[r²SCAN] Sr4Nb5O15 (space group C2/m): plasma energy ħω_p = 3.67 eV, RMS Fermi velocity = 5.84 ×10⁵ m/s, product of resistivity and mean free path = 21.7 ×10⁻¹⁶ Ω m², minimum plasma energy ħω_p = 3.59 eV, Drude plasma energy (maximum over directions) = 3.73 eV, product of bulk resistivity and mean free path (ρ0λ) along the optimal axis = 20.8 ×10⁻¹⁶ Ω m²
[HSE] Eu2Fe(BO3)2 (space group C2/m): calculated band gap Eg = 1.8 eV
[r²SCAN] HfSb (space group P213): elastic shear modulus = 59.5 GPa, elastic modulus = 153 GPa, Poisson ratio = 0.28, density = 11.3 g cm⁻³, B = 117 GPa, universal anisotropic index = 0.35
[r²SCAN] AcGeBO5 (space group P3_121): EFG Vzz (B) = 0.39 ×10²¹ V/m², EFG asymmetry parameter η at the B site = 0.78, magnitude of the B quadrupole coupling constant = 0.385 MHz, highest nuclear quadrupole resonance frequency of boron = 0.211 MHz
[r²SCAN+rVV10] Cs2KAsCl6 (space group Fm-3m): energy above the ground-state hull = 32 meV/atom, E_coh = 3.13 eV/atom, density = 3.11 g cm⁻³
[r²SCAN] MgAg8Sn2 (space group Immm): D(EF) = 0.31 per eV per atom
[r²SCAN] Y5Sc3Se8 (space group R-3m): reflectance dip wavelength = 400 nm, reflectivity at the dip = 5 %
[r²SCAN] MgAu2Ge (space group P21/m): magnitude of the Ge quadrupole coupling constant = 28.6 MHz, highest nuclear quadrupole resonance frequency of germanium = 4.72 MHz
[r²SCAN] Heusler Cu2HfAl: plasma energy ħω_p = 5.90 eV, RMS Fermi velocity = 8.33 ×10⁵ m/s, product of resistivity and mean free path = 11.8 ×10⁻¹⁶ Ω m²
[r²SCAN] Pd3AuSn2Sb6 (space group R-3) (remark: metallic, and in good metals electrons carry most of the heat): bulk-to-shear modulus ratio = 4.42, speed of longitudinal sound waves = 3.63 km/s, transverse sound velocity = 1.51 km/s, Debye velocity = 1.71 km/s, θ_Debye = 177 K, minimum lattice thermal conductivity = 0.45 W m⁻¹ K⁻¹
[r²SCAN+rVV10] SrEuH2I2 (space group P4mm): effective mass of electrons = 0.42 m_0
[r²SCAN+rVV10] Ba8PtN2 (space group C2/c): number of electrons per f.u. not assigned to any atom = 0.26
[r²SCAN] RaNb2O6 (space group P21/c): volume per atom = 14 Å3/atom
[r²SCAN] La2NiN (space group Cmcm): CIE 1976 lightness = 74, CIELAB a* = -1, yellowness (b*) = 4, chroma (C*ab) = 4
[r²SCAN] La4CuGa (space group P2_1/m): volume per atom = 29 Å3/atom
[r²SCAN] MnGa2Se2S2 (space group C2): energy above the ground-state hull = 4 meV/atom, E_coh = 3.69 eV/atom, density = 4.20 g cm⁻³
[r²SCAN+U] YBiFe2O6 (space group R3): number of 3d electrons per iron atom in filled states = 5.7, band center ε_3d − E_VBM of occupied Fe states = -5.70 eV, number of 2p electrons per oxygen atom in filled states = 5.1, band center ε_2p − E_VBM of occupied O states = -2.82 eV
[r²SCAN] Ni4IrGa5 (space group P4/mmm): number of 4p electrons per gallium atom in filled states = 2.4, DOS-weighted average of E − EF over occupied Ga 4p states = -4.93 eV
[r²SCAN+rVV10] C5H11NO5 (space group Cc): mean net atomic charge of C from Bader analysis = 0.79 e, mean net atomic charge of H from Bader analysis = 0.32 e, mean net atomic charge of O from Bader analysis = -1.26 e, mean net atomic charge of N from Bader analysis = -1.13 e
[r²SCAN] BaRuIn2Ga (space group P4/mmm): shortest Ru–Ga bond length = 2.44 Å, shortest Ru–In bond length = 2.59 Å, shortest Ba–In bond length = 3.55 Å
[r²SCAN] LaTi2Fe9 (space group R-3m): ΔHf = 0.0 eV/atom
[r²SCAN] Sr2AuAl (space group P2_1/m): ε1 at 633 nm = -6.1, imaginary part of the dielectric function at 633 nm = 8.5
[GW (G0W0 from HSE06)] Ba2BiIrO6 (space group P-1): calculated minimum direct band gap = 1.50 eV, QP renormalization factor Z_VBM = 0.74, Z(CBM) = 0.75
[r²SCAN+rVV10 shifted to the HSE06 gap] C8H2ClIN2S2Se2 (space group Pc): real part of the refractive index for E ∥ b at 589 nm = 2.15, index of refraction at 17° to the a-axis for a wavelength of 589 nm = 2.33, refractive index at 589 nm at 27° to the c axis = 2.87